Calculated properties

| Crystal | Space group | System | Theory | Remark | Result |
|---|---|---|---|---|---|
| Ag2AlBS4 | I-4 | +1.5% biaxial strain in the (001) plane | r2SCAN | - | E(ε) − E(0) 2.032 meV/atom; ⟨σ∥⟩ (tension positive) 1.133 GPa |
| MnP-type GeNi | - | under biaxial strain of -3% in the (001) plane | r2SCAN | doubtful | E(ε) − E(0) 18.10 meV/atom |
| AlGa₂N₄Sc | #38 | -0.75% [100] uniaxial strain | WC | - | E(ε) − E(0) 0.517 meV/atom; uniaxial stress (+ tensile, − compressive) -1.775 GPa |
| CdGeO₄Pb | #26 | under biaxial strain of +1.6% in the (100) plane | HSEsol+SOC | - | E(ε) − E(0) 3.374 meV/atom; ⟨σ∥⟩ (tension positive) 2.452 GPa |
| Ag3TaSSe3 | R3m | -1.5% biaxial strain in the (0001) plane | PET-OMat-S (machine-learned potential) | - | E(ε) − E(0) 1.316 meV/atom; ⟨σ∥⟩ (tension positive) -0.461 GPa |
| GeO₄Ti | #119 | under biaxial strain of -2% in the (001) plane | PBEsol | - | E(ε) − E(0) 8.535 meV/atom; ⟨σ∥⟩ (tension positive) -6.156 GPa |
| InSbSn | #156 | +1.5% [0001] uniaxial strain | rev-vdW-DF2 | doubtful | E(ε) − E(0) 0.803 meV/atom |
| hexagonal InGaO3 | P63/mmc | +1.6% biaxial strain in the (11-20) plane | optPBE-vdW | - | E(ε) − E(0) 4.516 meV/atom; ⟨σ∥⟩ (tension positive) 3.971 GPa |